ordered Ba0.5Ca0.5HN [I4_1md] by DFT (PBEsol) (remark: doubtful: the cell and its end members may not have kept one structure) -> excess enthalpy over a mechanical mixture of I4mm BaHN and I4mm CaHN 58.53 meV per atom